{"compound": "monoclinic InGa₂N₂Sb", "space_group": "Cm, monoclinic", "system": "neutral missing Sb atom, simulation box of 30 atoms", "method": "DFT-PBEsol", "density of states within about 0.4 eV of the Fermi level [states/eV per atom]": 0.135}